compound & symmetry & functional & result \\
\hline
BaMn(SeO$_4$)$_2$ & #148 & r²SCAN+U & average QTAIM atomic volume of Ba 24.3 Å³; average QTAIM atomic volume of Mn 10.0 Å³; average QTAIM atomic volume of Se 8.2 Å³; average QTAIM atomic volume of O 15.0 Å³ \\
SrAl$_2$GeO$_6$ & #15 & r2SCAN & average QTAIM atomic volume of Sr 17.6 Å³; average QTAIM atomic volume of Al 3.6 Å³; average QTAIM atomic volume of Ge 7.8 Å³; average QTAIM atomic volume of O 17.7 Å³ \\
LaMg$_3$Pd$_2$ & #191 & r2SCAN & average QTAIM atomic volume of La 27.1 Å³; average QTAIM atomic volume of Mg 8.9 Å³; average QTAIM atomic volume of Pd 37.0 Å³ \\
MoO3 & P4/nmm & r2SCAN & average QTAIM atomic volume of Mo 9.0 Å³; average QTAIM atomic volume of O 15.2 Å³ \\